[DFT-r2SCAN] MgScTa2N4 [P-3m1]: formation energy = -1.57 eV/atom
[r²SCAN+D4] rhombohedral Ba1 K2 O2 [R-3m]: formation energy = -1.76 eV/atom